Calculated properties

Within HSE06, the RhNi₄(110) surface (space group I4/mmm) (slab thickness = 3.6 Å) (remark: doubtful: the run may have ended in a false, metastable or unconverged electronic or spin state) is found to have a density of electronic states g(E) within roughly 0.2 eV on either side of the Fermi level of 0.323 states/eV per atom, a spin polarization ratio near the Fermi energy of -16.08 % and a largest single-site spin moment (m_max) of 1.327 μB.
MgSc4Ag (space group P4/mmm) was studied in HSE12, where its density of electronic states g(E) within roughly 0.2 eV on either side of the Fermi level equals 0.827 states/eV per atom.
Within PBEsol, the Mg₂LaAs₂(101̄1) surface (space group P3̄m1) (slab thickness = 10.0 Å) is found to have a density of electronic states g(E) within roughly 0.2 eV on either side of the Fermi level of 0.470 states/eV per atom.
Within OFR2, Al₂B₂N₃As (space group Cm) is found to have a density of electronic states g(E) within roughly 0.2 eV on either side of the Fermi level of 0.124 states/eV per atom.
The (10-11) surface of Sc2Hf2Zr (space group R-3m) (8.2 Å film) was studied in r²SCAN, where its density of electronic states g(E) within roughly 0.2 eV on either side of the Fermi level equals 1.385 states/eV per atom.
Within WC, a (010)-oriented film of TiNi₅ (with a thickness of about 10 Å) is found to have a density of electronic states g(E) within roughly 0.2 eV on either side of the Fermi level of 1.145 states/eV per atom.
Within rVV10, MgPt₂Si₂ (space group C2/m) is found to have a density of electronic states g(E) within roughly 0.2 eV on either side of the Fermi level of 0.279 states/eV per atom.
CePt (space group Cmcm) was studied in r²SCAN, where its density of electronic states g(E) within roughly 0.2 eV on either side of the Fermi level equals 2.568 states/eV per atom, its mean magnitude of the group velocity on the Fermi surface equals 1.588 10⁵ m/s, its spin polarization ratio near the Fermi energy equals 68.35 % and its largest single-site spin moment (m_max) equals 0.725 μB.
Within r²SCAN, the RuNi₄(001) surface (space group Immm) (slab thickness = 12.4 Å) is found to have a density of electronic states g(E) within roughly 0.2 eV on either side of the Fermi level of 1.285 states/eV per atom.
Within PBEsol, the (10-11) surface of hcp Ag (space group P63/mmc) (6.6 Å film) is found to have a density of electronic states g(E) within roughly 0.2 eV on either side of the Fermi level of 0.304 states/eV per atom.
The (100) surface of TiV5 (space group Cmmm) (6.4 Å film) was studied in r2SCAN+D3(BJ), where its density of electronic states g(E) within roughly 0.2 eV on either side of the Fermi level equals 1.585 states/eV per atom.
Within PBEsol, the Ni₈In(110) surface (space group I4/mmm) (slab thickness = 10.7 Å) is found to have a density of electronic states g(E) within roughly 0.2 eV on either side of the Fermi level of 1.675 states/eV per atom, a spin polarization ratio near the Fermi energy of -71.61 % and a largest single-site spin moment (m_max) of 0.612 μB.
the TaPt₃Ni(001) surface (space group C2/c) (slab thickness = 8.9 Å) was studied in SOGGA, where its density of electronic states g(E) within roughly 0.2 eV on either side of the Fermi level equals 1.051 states/eV per atom.
Within HSE06, the (100) surface of LaCu2GaSn (space group P4/nmm) (10.9 Å film) is found to have a density of electronic states g(E) within roughly 0.2 eV on either side of the Fermi level of 0.486 states/eV per atom.
Within r²SCAN, the Ca₃Mg₂In₃(010) surface (space group Immm) (slab thickness = 4.9 Å) (remark: doubtful) is found to have a density of electronic states g(E) within roughly 0.2 eV on either side of the Fermi level of 0.347 states/eV per atom.
the La₂AuZnSi₂(112̄0) surface (space group P6̄m2) (slab thickness = 10.6 Å) was studied in HSE06, where its density of electronic states g(E) within roughly 0.2 eV on either side of the Fermi level equals 0.478 states/eV per atom.